First-principles data

Task: estimate the r²SCAN+rVV10 result for Nb2SiTe4 (space group #14) (without spin polarization).
Answer: density 6.58 g/cm³ and cohesive energy 4.62 eV/atom